Calculations on HfTi3O8 (P-42m, #111) with PBEsol yield a volumetric mass density of 6.277 g/cc, an average nearest-neighbour interatomic distance of 1.905 Å, a length of lattice vector a of 4.836 Å, a lattice constant c of 5.091 Å and a Ti-site bond distance averaged over the first neighbor shell of 2.050 Å.